First-principles data

r²SCAN+rVV10 gives a sheet of WMoSe4 (Pm) (2 layers) (remark: doubtful) an electron affinity of 3.97 eV.